According to r²SCAN, rock-salt ScS [Fm-3m] has an ω<sub>log</sub> (r2SCAN) of 16.2 meV, a London magnetic penetration depth of the defect-free crystal from r2SCAN of 40 nm, a coherence length ξ of the defect-free superconductor calculated with the r2SCAN functional of 66 nm, a r2SCAN superconducting gap anisotropy on the Fermi surface of 54 % and a r2SCAN product λ⟨ω²⟩ of EPC constant and mean square phonon frequency of 324 meV².
At the r2SCAN+rVV10 level, Pb2TeSe [R-3m] shows a cell volume per atom of 31.4 Å^3/atom.
According to HSE06, Tl<sub>2</sub>Ag<sub>2</sub>SnTe<sub>4</sub> [P2/c] has a calculated smallest valence-to-conduction band separation at the same k-point of 0.21 eV.
According to r2SCAN+rVV10, Bi<sub>4</sub>Te<sub>5</sub>S [Cm] has a density ρ of 7.44 g/cm³, a signed distance to the hull of all other phases (positive above) of 28 meV per atom and an energy of cohesion of 2.85 eV/atom.